Calculated properties

Formula, Case, Method, B0 [GPa], lab value
rock-salt LaP, at 6 GPa, PBEsol, 100, LaP (Fm-3m) at ambient pressure: bulk modulus = 67 GPa